Calculated properties

| crystal | case | theory | remark | initial-state contribution to the Zn 2p core-level shift relative to the mean line position inside defect-free amorphous InGaZn4O7 [eV] | screening contribution to the Zn 2p binding-energy shift with respect to the average inside the a-InGaZn4O7 without the defect [eV] |
|---|---|---|---|---|---|
| amorphous Al2O3 on an amorphous InGaZn4O7 substrate | Zn atom (bonded to 3 O at 1.97 to 2.11 Å and 1 N at 2.05 Å; bonded to the added N; 0.4 Å into the amorphous InGaZn4O7 from the interface) at an O vacancy with 2 N in place of 2 O beside it (charge +3; spin moment 1 μB; 0.8 Å into the amorphous Al2O3 from the interface) in a stack | PBEsol ΔSCF on HSE06 geometries | atoms' shifts narrowly missed their lab check; one small model of the interface; includes a wider rearrangement of the stack; atoms move off their sites | 1.12 | -0.15 |